{"compound": "SiCl4 adsorbed on Ir(111), with a quarter layer of O in fcc hollows (2×2)", "system": "coverage 0.98 per nm², intact", "method": "rev-vdW-DF2", "remark": "at best metastable, as a reacted form is lower in r2SCAN+rVV10", "shortest Cl_ads–Ir_surf bond distance [angstrom]": 2.80}